Computed values

Crystal & Symmetry & Case & Functional & Remark & Vertical emission energy if radiative (electron capture at charge +2) [eV] \\
\hline
monoclinic HfO2 & P21/c & Co on Hf's site, net spin 3 μB at charge +2 and 2 μB at charge +1, in a metastable form at charge +1 & r2SCAN meta-GGA & the same atoms are lower as another defect; the spin is unsure; one charge would lose its carrier to a band; such energies were too low in their lab check & 4.14 \\